Computed values

crystal & symmetry & case & functional & remark & result \\
\hline
amorphous WO3 with 4.1 OH/nm² (model of the native oxide on W) & - & reaction OH* + BuSH → SBu* + H2O (BuSH = butanethiol), 1.46 nm² supercell, gas pressure 10 Pa & transition-state theory on r2SCAN+rVV10 & this method missed its lab check on sticking probabilities; an upper limit; from a constrained structure, not a true saddle; one patch of a glass that a learned potential made; with estimated vibrations & Arrhenius activation energy of the reaction from the adsorbed state (250 °C) 1.39 eV; log10 of the prefactor of the reaction from the adsorbed state in s⁻¹ (250 °C) 12.9; log10 of the rate constant of the reaction from the adsorbed state in s⁻¹ (250 °C) -0.4; log10 of the reaction probability per collision (250 °C) -10.2 \\
reduced-density amorphous InGaZnO4 (ρ = 4.75 g cm⁻³) & - & O atom (bonded to 1 In, 2 Ga and 1 Zn; to 1 In and 2 Ga without the defect; 3.03 Å from the defect) at an O vacancy (charge +2; the missing O was bonded to 1 In and 2 Ga; nearest metals In at 2.5 Å, Ga at 2.6 Å, Ga at 2.8 Å, Zn at 3.3 Å and Zn at 3.3 Å) & r2SCAN meta-GGA & such values missed their lab check; a learned potential made the glass & quadrupole coupling C_Q of ¹⁷O -3.89 MHz; field-gradient asymmetry η 0.78 \\
Pca2₁ ZrO2 with 6.25% Lu on cation sites, compensated by vacancies on 1.56% of O sites & - & (001) film, ε_xx = ε_yy = 0%, single SQS cell (Zr30Lu2O63) & HSE06 on r2SCAN+rVV10 geometries & not checked against measurements & computed band gap (counting any defect levels) 4.85 eV \\
bare α-Al2O3(1-102) & - & recoil ejection of O from the surface, one trajectory with 11.69 eV imparted along the outward normal to the topmost atom, O, held to the surface by 3 O-Al bonds, 1.22 nm² surface cell at 0 K & r2SCAN molecular dynamics & - & rise of the O (at 4.62 fs) 0.54 Å; rise of the O (at 9.76 fs) 1.07 Å; rise of the O (at 14.81 fs) 1.51 Å; rise of the O (at 22.38 fs) 2.04 Å; rise of the O (at 32.19 fs) 2.56 Å; rise of the O (at 44.05 fs) 3.07 Å \\
I⁺ fragment ion production via e⁻ + GeBrI2 → GeBrI + I⁺ + 2e⁻ in the gas phase & - & - & CCSD(T)//ωB97X-D3(BJ) & not checked against measurements & thermochemical threshold energy at 0 K 11.16 eV \\
Cu_6 cluster on monolayer MoS2 & - & no reaction with the surface & r2SCAN+rVV10 & this method missed its lab check & energy of the heaped or upright form less the flat-lying form -0.26 eV \\
perovskite SrTiO3:Ba (1 Ba_Sr per 4 f.u.) & - & (110) film at -2% biaxial strain, space group Pmm2, pseudocubic axes a ≤ b, single domain at 0 K and fixed strain & DFT-LDA & the same calculation in r2SCAN+rVV10 missed its lab check; functionals disagree on how polar it is; for one orientation of the dopants; seems to include a switch that may be irreversible; the cell is polar, so this may be a frozen ferroelectric's response; r2SCAN+rVV10 missed a lab check of how strain shifts anatase's soft mode; omits the quantum motion that keeps real SrTiO3 non-polar & polarization induced by 1 MV/cm (normal to the film, in the softer sense) 34.21 μC/cm²; energy density stored at 1 MV/cm (normal to the film, in the softer sense) 7.22 J/cm³ \\
Al(CH3)2 adsorbed on Ni(111) & - & - & rev-vdW-DF2 & some starts fell apart, so it may be short-lived & net Bader charge on the adsorbate 0.87 e; work function change on adsorption (one adsorbate per 0.85 nm²) -0.65 eV; highest harmonic wavenumber of the adsorbate 3025 cm-1 \\
wurtzite GaN & P63mc & manganese at an interstitial site, ground-state configuration along the migration path & DFT (PBEsol) & a rival form or path lies close; the supercell may bias an open shell's anisotropy; not checked against measurements & lowest principal value of the elastic dipole (positive if it expands the crystal) (charge +2, Fermi level at the valence band top) 12.6 eV; middle principal value of the elastic dipole (positive if it expands the crystal) (charge +2, Fermi level at the valence band top) 19.6 eV; highest principal value of the elastic dipole (positive if it expands the crystal) (charge +2, Fermi level at the valence band top) 19.6 eV \\
a-InGaZnO (In:Ga:Zn = 1:4:1) & - & In atom (neighbours O at 2.09, 2.09, 2.14, 2.25 and 2.41 Å; nearest metal Ga at 3.13 Å; 4.89 Å from the defect) at an O vacancy (charge +1; the missing O was bonded to 3 Ga; nearest metals Ga at 1.8 Å, Ga at 2.0 Å, Ga at 2.2 Å, Zn at 2.9 Å and Ga at 2.9 Å) & LAK on r2SCAN geometries & not checked against measurements; a learned potential made the glass; it may ionize in a larger cell; the isotropic part lacks core polarization; this form is never the stable one in HSE06 & isotropic ¹¹⁵In hyperfine coupling 79.0 MHz; principal ¹¹⁵In hyperfine value (smallest in size) 78.0 MHz; principal ¹¹⁵In hyperfine value (middle in size) 78.0 MHz; principal ¹¹⁵In hyperfine value (largest in size) 80.0 MHz \\
reaction Ti(CH3)CpCl2* + H* → TiCpCl2* + CH4* on Al-terminated γ-TiAl(110) & - & - & harmonic transition-state theory on RPBE//rev-vdW-DF2 & may include the slab's own magnetism; the barrier may be far too high, as the path may not begin at the reactant's lowest pose & log10 of the backward rate constant in s⁻¹ (300 °C, per site at unit coverages) -11.2 \\
a-HfO2 & - & reaction Hf-O + CH3OH → Hf-OCH3 + H-O of one molecule with one Hf-O bond, at one 2.4 Å bond picked for a low transition state, with the attacked Hf bonded to 6 O, and the leaving O to 4 Hf at angles of 88°, 122° and 132° to the bond, at the transition state & r2SCAN+rVV10 & a learned potential made the glass; other bonds change too; the attacked bond doesn't fully break & Bader charge of the attacked Hf 2.65 e; Bader charge of the leaving O -1.36 e; Bader charge of the molecule's O -1.24 e; Bader charge of the transferred H 0.62 e \\
the gas-phase oxidative addition RhCl(PF3)2 + H2O → RhH(OH)Cl(PF3)2 & - & - & transition-state theory with Eckart tunneling on PW6B95-D3(BJ)//ωB97X-D3(BJ) & the same calculation in ωB97M-V missed its lab check on rates; may be far slower at low pressure & log10 of the rate constant in cm³ molecule⁻¹ s⁻¹ (100 °C, high-pressure limit) -24.4; log10 of the rate constant in cm³ molecule⁻¹ s⁻¹ (200 °C, high-pressure limit) -22.1; log10 of the rate constant in cm³ molecule⁻¹ s⁻¹ (300 °C, high-pressure limit) -20.6; log10 of the rate constant in cm³ molecule⁻¹ s⁻¹ (400 °C, high-pressure limit) -19.5 \\
the gas-phase reaction RuCp(allyl)(CO) + H2 → RuCpH(CO) + propene & - & - & PBE0-D3(BJ) & not checked against measurements; oxidative addition wasn't searched & activation enthalpy at 298 K (one step, from separated reactants) 172.1 kJ/mol; activation entropy at 298 K and 1 bar (one step, from separated reactants) -101 J/(mol K) \\
amorphous Al2O3 on an amorphous Si3N4 substrate & - & N atom (bonded to 2 Si at 1.71 to 1.73 Å and 1 Al at 1.89 Å; 0.2 Å into the amorphous Al2O3 from the interface) in a stack & HSE06 hybrid DFT & one small model of the interface & intrinsic-atomic-orbital (IAO) charge of N (ground state) -1.13 e \\
clean Ru(0001) surface & - & C atom (in C9H10O3Ru; bonded to O, and to 3 Ru of the surface) of reacted tricarbonyl(2,3-dimethylbutadiene)ruthenium (split into C8H10O2Ru (on Ru) and CO (on Ru)), at a coverage of 0.99/nm² & r2SCAN on r2SCAN+rVV10 geometries & other products may be lower & Bader charge of C (ground state) 0.47 e; Bader charge of C (with the core hole, counting its charge) -0.22 e; adsorbate's gain of Bader electrons with the core hole (which overstates the charge transfer) 1.21 \\